Task: estimate the DFT-r2SCAN result for intermetallic Na₂MgTl₆ [P6₃/mcm].
Answer: formation energy -0.06 eV/atom